Computed values

alpha-quartz SiO₂ (P3₂21), P on the Si site neighboring Ga on the Si site (PSi–GaSi), charge +1, spin 1/2, about C1 symmetry, nucleus: P with 4 O at 1.50 to 1.54 Å, part of the defect, 4.32 Å from the atom with the most spin
functional: r2SCAN on HSE06 geometries
remark: HSE06, which gave the structure, may spread the hole too far
local spin population from Voronoi analysis: 0.000 electrons

isolated neutral Ta–Hg diatomic system, lowest-lying electronic state obtained
functional: scalar-relativistic r2SCAN
relative energy E_rel of the second-lowest vs. the lowest electronic configuration found at 0.45 Å: 0.08 eV
relative energy E_rel of the second-lowest vs. the lowest electronic configuration found at 0.6 Å: 0.80 eV
relative energy E_rel of the second-lowest vs. the lowest electronic configuration found at 0.7 Å: 0.04 eV
relative energy E_rel of the second-lowest vs. the lowest electronic configuration found at 0.8 Å: 0.12 eV
relative energy E_rel of the second-lowest vs. the lowest electronic configuration found at 0.9 Å: 0.33 eV
relative energy E_rel of the second-lowest vs. the lowest electronic configuration found at 1 Å: 0.66 eV

Al solute at the Σ5 (310)[001] STGB in bcc W, occupying W lattice sites, 3.15 solutes per nm²
functional: r2SCAN + Landauer transport
remark: this method missed its lab check on pure metals' clean boundaries; may not be converged
solute-induced increase in specific grain boundary resistance: 0.36 fΩ m²
area-normalized resistance: 1.49 fΩ m²
average probability of electron reflection: 56.6 %
ballistic Landauer conductance per unit area: 0.3783 ×10¹⁵ S/m²

bare Si(100), with buckled dimers (p(2×2)), reaction HfCp(NMe2)3 → Hf(C5H5)(NMe2)2* + NMe2* (dissociative adsorption), 1.18 nm² surface cell
functional: RPBE//r2SCAN+rVV10
remark: r2SCAN+rVV10 missed its lab check on barriers; a barrierless path may exist; a higher saddle may lie on the way; a lower path may exist; the saddle covers only a later part of the step
energetic span of the reaction path (largest rise from any state to a later one): 0.08 eV

ZnInGaO₄ (zinc indium gallium oxide) (R3m), Ir on the Zn site (IrZn), ordered cell, q = +3, no phonon-electron scattering, isotropic average
functional: HSE06 (partly with r2SCAN force constants) + T-matrix and Boltzmann transport
remark: the same calculation in r2SCAN missed its lab check on dopants that give free carriers; the defect's scattering is probably a little low; the real, disordered material conducts heat much less well
lattice thermal conductivity (LTC) with 1 × 10^17 defects/cm^3 at T = 300 K: 24.6 W/m·K
phonon heat conductivity for 1 × 10¹⁸ defects per cubic centimetre at 300 K: 24.4 W/m·K
κ_L at 300 K with 1 × 10¹⁹ defects/cm³: 22.8 W/m·K
phononic thermal conductivity at 300 K with 1 × 10²⁰ defects per cubic centimeter: 16.5 W/m·K
lattice thermal conductivity at 300 K for a defect concentration of 1 × 10²¹ cm⁻³: 8.50 W/m·K

am-Ga₂O₃, O atom (of a hydroxyl; neighbours Ga at 1.88 Å (which has 4 O), Ga at 1.96 Å (6 O); H at 0.978 Å; 0.98 Å from the defect) at interstitial H (charge +1; as a hydroxyl; nearest metals Ga at 2.4 Å, Ga at 2.5 Å, Ga at 2.5 Å, Ga at 2.6 Å and Ga at 3.0 Å)
functional: HSE06 ΔSCF on r2SCAN geometries
remark: a learned potential made the glass; without the cell's charged background, about 0.2 eV higher per unit of positive charge
ΔE_B(O 1s) with respect to the pristine-film O average: 1.29 eV

V_O in TiN(001)/m-HfO₂(010)/TiN(001) with 7.5 additional O/nm², monoclinic HfO₂ region, 7.1 Å away from the last atomic plane of the electrode at interface 1, bonded to 4×Hf, 9.4×10¹³ cm⁻²
functional: DFT-r2SCAN
remark: one site in one model; only metastable here
defect charge state with E_F aligned to the electrode Fermi level: 1 e
electron transfer to the electrode from the defect (QTAIM/Bader), number of electrons: 0.34
shortest distance across the vacancy, Hf-Hf: 3.53 Å

a-HfO₂ with 6.7 OH/nm², etch step *Hf + *OH + HF(g) + NH3(g) → *Hf-F + H2O(g) + NH3(g) (HF turning OH into H2O, with NH3 as the proton's relay), 1.19 nm² surface cell
functional: r2SCAN+rVV10
remark: not checked against measurements; a higher saddle may lie on the way; one patch of a glass that a learned potential made; the saddle covers only a later part of the step
reaction barrier with respect to the path's starting point: 0.04 eV
apparent activation barrier relative to the separated reactants: -1.63 eV

HfZrO4 (Pc), W on Hf's site, polar orthorhombic phase, Hf and Zr in alternate (001) planes, charge +1, spin 1/2, about C1 symmetry, nucleus: O with 1 W at 2.06 Å, 2 Zr at 2.17 to 2.32 Å and 1 Hf at 2.28 Å, 2.06 Å from the atom with the most spin
functional: DD-PBE0 on HSE06 geometries
isotropic hyperfine parameter a for ¹⁷O: 0.60 MHz
anisotropic ¹⁷O hyperfine coupling constant b (A∥ = a + 2b): -4.88 MHz
C_Q(¹⁷O): -2.10 MHz
local spin population from Voronoi analysis: 0.039 electrons

hydroxylated monoclinic ZrO2(-111), with 4.5 bridging OH per nm², C atom (bonded to 2 C and F, and to Zr of the surface) of intact adsorbed hexafluorobutadiene, coverage 0.75 per nm²
functional: HSE06 ΔSCF on r2SCAN+rVV10 geometries
remark: not checked against measurements
C 1s binding energy shift with respect to C bonded to 2 C and F in the free C₄F₆ molecule: -3.64 eV

missing Ga atom near the Al₂O₃/Ga-terminated GaAs(001) interface, 9.0 Å into the GaAs from interface 2, the lower cation-terminated (001) face of GaAs against Al2O3, at a site bonded to 4 As
functional: DFT-HSE06
remark: one site in one model; this method missed its lab check
effective Hubbard correlation energy U of the defect at charge -2: 0.35 eV

α-Al₂O₃ (R-3c), Pt on the Al site (PtAl), defect charge -3, Pt in a relaxed off-site position, scattering by free carriers excluded, 1e20 defects per cm³
functional: HSE06 (partly with r2SCAN force constants) + T-matrix and Boltzmann transport
remark: the same calculation in r2SCAN missed its lab check on dopants that give free carriers; the defect's scattering is probably a little low; may not be converged in the phonon mesh
lattice thermal conductivity perpendicular to the c axis at 300 K: 19.0 W/m·K
lattice contribution to the thermal conductivity in the c direction at 300 K: 19.9 W/m·K

bare θ-TaN(0001), ending in Ta, surface Ta atom (bonded to 3 N, and to C of the adsorbate; level with the adsorbate-free surface's top heavy atom) beside reacted HCOOH (split into CH2O (on Ta) and O (on Ta)), θ = 1.12 nm⁻²
functional: r2SCAN+rVV10
remark: the surface is metastable, as it has a lower form; other products may be lower
min. Ta-N bond distance: 2.23 Å
length of the longest tantalum–nitrogen bond: 2.26 Å
tantalum–carbon bond distance to the adsorbate: 2.18 Å

rutile TiO2 (P42/mnm), Re on Ti's site, charge 0, spin 3/2, about D2h symmetry, nucleus: O with 2 Ti at 1.95 Å and 1 Re at 2.00 Å, 2.0 Å from the atom with the most spin, mean of 2 alike
functional: DFT-HSE06
p-projected spin magnetization within the atom's PAW sphere: 0.015 electrons

reaction Ru(C6H6)(tmm)* → Ru(cyclo[CCHCHCHCHCH])(tmm)* + H* on Ru(0001) precovered with 10.1 O per nm², 1.59 nm² cell, tmm: trimethylenemethane
functional: RPBE//rev-vdW-DF2
remark: the reactant is unbound in this method, so this means little
forward activation barrier from the adsorbed reactant: 1.13 eV

polar orthorhombic (Pca21) Hf₀.₅Zr₀.₅O₂ with Sc on 6.25% of the cation sites and W on 3.12% of the cation sites, fully relaxed at zero stress, one Zr₁₅Hf₁₄Sc₂WO₆₄ special quasirandom structure, uniform switching path that exchanges the polar and spacer layers
functional: HSE06 on r2SCAN+rVV10 geometries
remark: another path to the same state is lower
computed E_g (at the transition state): 4.43 eV

amorphous In-Ga-Zn oxide (In:Ga:Zn = 3:1:1), H atom (neighbours Ga at 1.58 Å (which has 4 O); nearest O at 2.53 and 2.60 Å; H at 1.77 Å) at an O vacancy holding two H (charge +2; as one H on metal and a hydroxyl; the missing O was bonded to 1 In and 2 Ga; nearest metals Ga at 1.9 Å, Ga at 2.2 Å, In at 2.8 Å, In at 3.4 Å and In at 3.5 Å)
functional: DFT-r2SCAN
remark: such values missed their lab check, which had only other elements; a learned potential made the glass
NQCC C_Q for ²H: 0.072 MHz
quadrupolar asymmetry parameter η_Q: 0.04

fluorite CaF₂, Ca-site vacancy (VCa), M_tot = 0 μ_B at q = 0, M_tot = 1 μ_B at q = -1
functional: DFT-HSE06
remark: a lower electronic state was found; such energies were too low in their lab check
vertical transition energy for radiative electron capture, initial charge state 0: 2.42 eV
vertical photoionisation energy for hole release from charge state 0: 7.03 eV

non-crystalline In–Ga–Zn oxide with [In]:[Ga]:[Zn] = 5:1:6, Zn atom (bonded to 4 O at 1.90 to 2.07 Å) (the lower in coupling of 2 such), non-defective cell, melt-quench realization 5
functional: r2SCAN with semicore states
remark: such values missed their lab check; a learned potential made the glass
QCC C_Q for Zn-67: -18.6 MHz

Ir (Fm-3m), step along [1-12] on the (110) surface, unreconstructed, one layer high, from the vicinal (7 5 -1) surface with terraces 6.6 Å wide
functional: DFT-PBEsol
remark: the same calculation in r2SCAN+rVV10 missed its lab check
energy to form one repeat length of step edge: 264 meV
E_step per unit length: 56.2 meV/Å

alpha-Si₃N₄, interstitial Mn (Mnᵢ)
functional: DFT-HSE06
nearest-neighbour Mn–N distance, charge state -2: 2.22 Å
nearest-neighbour Mn–Si distance, charge state -3: 2.17 Å

TSA/clean AlN(10-10), coverage 1.08 per nm², reacted: split into Si3NH7 (on N) and 2 × H (on Al), 2 Si-H bonds opened
functional: rev-vdW-DF2//r2SCAN+rVV10
remark: not checked against measurements; other products may be lower
reactive adsorption energy relative to the gas-phase molecule (negative = exothermic): -4.92 eV

Ta₂C (tantalum carbide) (P-3m1), Mg diffusion by exchange with a vacancy, on the Ta sublattice, in a pair with one Ta vacancy
functional: RPBE on r2SCAN geometries
remark: not checked against measurements
solute–vacancy binding enthalpy at 0 K (positive when the pair is bound): 0.81 eV

a single Re adatom on Rh(110)
functional: DFT-PBEsol
remark: the same calculation in r2SCAN+rVV10 missed its lab check on barriers; the adatom is metastable, as it's lower once it enters or rearranges the surface; it may sink or react before it hops
hopping diffusion barrier E_hop along the lowest-barrier direction: 0.558 eV
hopping diffusion barrier along the second easiest direction: 2.404 eV
adatom–surface atom exchange barrier, E_ex: 0.542 eV

single Pd adatom on 1L h-BN
functional: transition-state theory on rev-vdW-DF2 with r2SCAN+rVV10's prefactor
remark: the same calculation in r2SCAN+rVV10 missed its lab check on barriers
k_hop per path along the easiest direction (T = 25 °C): 5.2e+08 s⁻¹
k_hop per path along the easiest direction (T = 100 °C): 2.5e+09 s⁻¹
k_hop per path along the easiest direction (T = 250 °C): 1.6e+10 s⁻¹
k_hop per path along the easiest direction (T = 400 °C): 4.2e+10 s⁻¹

the reaction Hf(CH3O)(MeCp)* → Hf(MeCp)* + CH3O* on Si-terminated HfSi(210) (axes b < c < a)
functional: optB88-vdW//rev-vdW-DF2
remark: this method puts whole depositions too far uphill
reaction energy for separately adsorbed reactants and products: 1.05 eV

Ga-Zn-O in the amorphous phase (Ga:Zn at. ratio 5:1), Zn atom (bonded to 4 O; 2.62 Å from the defect) at interstitial H (charge -1; as a hydroxyl; nearest metals Ga at 2.5 Å, Zn at 2.6 Å, Ga at 2.7 Å, Zn at 2.8 Å and Ga at 3.0 Å)
functional: DFT-r2SCAN
remark: such values missed their lab check; a learned potential made the glass; metals trap two of the electrons
QCC C_Q for Zn-67: -14.8 MHz
quadrupolar asymmetry parameter η_Q: 0.14

the reaction (CH3)2NNH2* → N(CH3)2* + NH2* on Mo(110) precovered with 10.7 F per nm², 1.12 nm² cell
functional: rev-vdW-DF2
remark: this method missed its lab check on clean surfaces' barriers; the layer has a lower arrangement that the search missed; the layer rearranges into a higher form than its reference, and a lower one may exist; any barrier to entering the layer is left out
apparent activation energy relative to the gas-phase reactant: -1.46 eV

InP (F-43m), recoiling P atom, bonded to 4 In, 144-atom cell at 0 K, kicked along [-0.08 -1 -0.75], 33° from pointing at a bonded neighbour, on a line that passes 0.7 Å from the P atom 4.1 Å ahead, one trajectory after a recoil of 15.7 eV
functional: HSE06 on r2SCAN geometries
remark: not checked against measurements
total formation energy of the relaxed residual defects: 3.84 eV

monolayer Cl-terminated Ge(111) (one Cl per top Ge atom) after uptake of a further 9.6 Cl atoms per nm², removal of one surface atom as GeCl2(g), 1.25 nm² surface cell
functional: HSE06//r2SCAN+rVV10
remark: not checked against measurements; a rebuilt layer, which a real surface needn't reach; an upper bound
removal energy of the most easily removed site found, with surface species providing any ligands: 1.44 eV

amorphous In-Ga-Zn oxide (In:Ga:Zn = 1:2:1), In atom (bonded to 6 O at 2.12 to 2.28 Å), defect-free, quenched sample 7
functional: LAK on r2SCAN geometries
remark: such values missed their lab check, which had only other elements; a learned potential made the glass
quadrupole coupling constant C_Q of ¹¹⁵In: 138 MHz

pristine TiN (100) facet, C atom (bonded to 3 H and C; one of 4 alike) of intact adsorbed Si(OEt)4, θ = 0.86 nm⁻²
functional: PBEsol ΔSCF on r2SCAN+rVV10 geometries
remark: not checked against measurements; the hole is probably overscreened in this small cell
core-level C 1s binding-energy shift (relative to C bonded to 3 H and C in gaseous Si(OEt)4, after adding the adsorbate-free surface's work function): -1.50 eV